1. the gas-phase dissociative electron attachment e⁻ + InO → In⁻ + O: CCSD(T)//ωB97X-D3(BJ) (remark: not checked against measurements; an atom's spin-orbit lowering may be too small) 0 K thermochemical threshold energy 2.99 eV
2. the gas-phase dissociative electron attachment e⁻ + WF3Cl → WF3 + Cl⁻: B2GP-PLYP-D3(BJ)//ωB97X-D3(BJ) (remark: not checked against measurements; a ground state's spin is unsure) 0 K thermochemical threshold energy 0.38 eV
3. the gas-phase dissociative ionization e⁻ + SbOBr → SbO + Br⁺ + 2 e⁻: CCSD(T)//ωB97X-D3(BJ) (remark: not checked against measurements) 0 K thermochemical threshold energy 14.48 eV
4. NCC + N⁺ + 2e⁻ channel in the electron ionization of gas-phase C2N2, parent molecule: cyanogen: B2GP-PLYP-D3(BJ)//ωB97X-D3(BJ) (remark: this method's mean absolute error is over its lab check's limit) 0 K thermochemical threshold energy 23.24 eV
5. gas-phase dissociative ionization e⁻ + GeH2(iBu) → GeH(iBu)⁺ + H + 2 e⁻: CCSD(T)//ωB97X-D3(BJ) (remark: not checked against measurements) 0 K thermochemical threshold energy 10.37 eV
6. electron-attachment-induced cleavage of vapor-phase WI3 into neutral WI2 and the atomic iodine anion: PBE0-D3(BJ)//ωB97X-D3(BJ) (remark: not checked against measurements) 0 K thermochemical threshold energy 0.13 eV
7. gas-phase dissociative electron attachment e⁻ + MoCpH2 → MoH2 + Cp⁻: PBE0-D3(BJ)//ωB97X-D3(BJ) (remark: not checked against measurements) 0 K thermochemical threshold energy 1.63 eV
8. gas-phase dissociative electron attachment e⁻ + InCl(OMe) → In(OMe) + Cl⁻: CCSD(T)//ωB97X-D3(BJ) (remark: not checked against measurements) 0 K thermochemical threshold energy -1.61 eV
9. gas-phase DEA reaction SnF3 + e⁻ → SnF2⁻ + F: B2GP-PLYP-D3(BJ)//ωB97X-D3(BJ) (remark: not checked against measurements) 0 K thermochemical threshold energy 1.43 eV
10. the gas-phase dissociative electron attachment e⁻ + Te(NH2)(NEtMe) → Te(NEtMe) + NH2⁻: r²SCAN-D4//ωB97X-D3(BJ) (remark: not checked against measurements) 0 K thermochemical threshold energy 1.46 eV
11. CF3⁻ + SnH fragmentation channel in DEA to gaseous SnH(CF3): CCSD(T)//ωB97X-D3(BJ) (remark: not checked against measurements) 0 K thermochemical threshold energy 0.61 eV
12. gas-phase ion-pair formation e⁻ + SnMeCl2 → SnMeCl⁺ + Cl⁻ + e⁻: PBE0-D3(BJ)//ωB97X-D3(BJ) (remark: not checked against measurements) 0 K thermochemical threshold energy 7.50 eV
13. electron-attachment-induced cleavage of vapor-phase TiCl3Br into neutral TiCl3 and the atomic bromine anion: ωB97M-V//ωB97X-D3(BJ) (remark: not checked against measurements; unsure, as CCSD(T) disagrees) 0 K thermochemical threshold energy -0.38 eV
14. gas-phase ion-pair dissociation e⁻ + CuCl(PF3) → Cu(PF3)⁺ + Cl⁻ + e⁻: B2GP-PLYP-D3(BJ)//ωB97X-D3(BJ) (remark: not checked against measurements) 0 K thermochemical threshold energy 7.96 eV
15. gas-phase dissociative ionization e⁻ + SiMe3(NHtBu) → SiMe3⁺ + NHtBu + 2 e⁻: r²SCAN-D4//ωB97X-D3(BJ) (remark: not checked against measurements) 0 K thermochemical threshold energy 10.31 eV
16. gas-phase DEA channel In(allyl) + e⁻ → allyl⁻ + In: r²SCAN-D4//ωB97X-D3(BJ) (remark: not checked against measurements; a structure keeps a stray imaginary mode) 0 K thermochemical threshold energy 1.47 eV
17. dissociative (e,2e) ionization of gas-phase GaH2(OH) to OH⁺ and neutral GaH2: B2GP-PLYP-D3(BJ)//ωB97X-D3(BJ) (remark: not checked against measurements) 0 K thermochemical threshold energy 17.55 eV
18. gas-phase DEA reaction CCl2Br + e⁻ → CCl2⁻ + Br: B2GP-PLYP-D3(BJ)//ωB97X-D3(BJ) (remark: not checked against measurements) 0 K thermochemical threshold energy 0.64 eV
19. dissociative ionization of gas-phase GaHF by electron impact to give GaH⁺ + F + 2e⁻: B2GP-PLYP-D3(BJ)//ωB97X-D3(BJ) (remark: not checked against measurements) 0 K thermochemical threshold energy 12.41 eV
20. ion-pair production in the gas phase (e + Rh(CO)2 → CO⁺ + Rh(CO)⁻ + e): r²SCAN-D4//ωB97X-D3(BJ) (remark: not checked against measurements) 0 K thermochemical threshold energy 14.34 eV
21. gas-phase DEA reaction RhI(CO)3 + e⁻ → Rh(CO)3⁻ + I: PBE0-D3(BJ)//ωB97X-D3(BJ) (remark: not checked against measurements) 0 K thermochemical threshold energy 0.41 eV
22. SiH3O⁻ + SiH fragmentation channel in DEA to gaseous SiH(OSiH3): ωB97M-V//ωB97X-D3(BJ) (remark: not checked against measurements) 0 K thermochemical threshold energy 2.15 eV
23. the gas-phase dissociative ionization e⁻ + SiMe3(iBu) → SiMe3 + iBu⁺ (rearranged) + 2 e⁻: PBE0-D3(BJ)//ωB97X-D3(BJ) (remark: not checked against measurements) 0 K thermochemical threshold energy 10.04 eV
24. gas-phase ion-pair formation e⁻ + GaHMeCl → GaMeCl⁺ + H⁻ + e⁻: B2GP-PLYP-D3(BJ)//ωB97X-D3(BJ) (remark: not checked against measurements) 0 K thermochemical threshold energy 9.68 eV
25. the gas-phase dissociative electron attachment e⁻ + HfI2 → HfI⁻ + I: r²SCAN-D4//ωB97X-D3(BJ) (remark: not checked against measurements; includes a large, rough spin-orbit shift) 0 K thermochemical threshold energy 2.95 eV
26. dissociative ionization of gas-phase FeOF by electron impact to give FeF⁺ + O + 2e⁻: r²SCAN-D4//ωB97X-D3(BJ) (remark: not checked against measurements; a ground state's spin is unsure) 0 K thermochemical threshold energy 13.21 eV
27. gas-phase dissociative ionization e⁻ + BCpCl2 → BCpCl + Cl⁺ + 2 e⁻: PBE0-D3(BJ)//ωB97X-D3(BJ) (remark: not checked against measurements) 0 K thermochemical threshold energy 17.76 eV
28. the gas-phase dissociative ionization e⁻ + Pd(acac)2 → Pd(acac) + acac⁺ (rearranged) + 2 e⁻, acac: acetylacetonato: PBE0-D3(BJ)//ωB97X-D3(BJ) (remark: not checked against measurements) 0 K thermochemical threshold energy 11.81 eV
29. gas-phase dissociative electron attachment e⁻ + TeMe(SMe) → Te(SMe) + CH3⁻: PBE0-D3(BJ)//ωB97X-D3(BJ) (remark: not checked against measurements) 0 K thermochemical threshold energy 2.17 eV
30. gas-phase ion-pair formation e⁻ + IrCp(NH3) → IrCp⁻ + NH3⁺ + e⁻: PBE0-D3(BJ)//ωB97X-D3(BJ) (remark: not checked against measurements) 0 K thermochemical threshold energy 10.52 eV
31. the gas-phase dissociative ionization e⁻ + SiH2(NEtMe) → SiH2⁺ + NEtMe + 2 e⁻: CCSD(T)//ωB97X-D3(BJ) (remark: not checked against measurements) 0 K thermochemical threshold energy 12.05 eV
32. dissociative ionization of gas-phase GaH2 by electron impact to give GaH⁺ + H + 2e⁻: PBE0-D3(BJ)//ωB97X-D3(BJ) (remark: not checked against measurements) 0 K thermochemical threshold energy 10.03 eV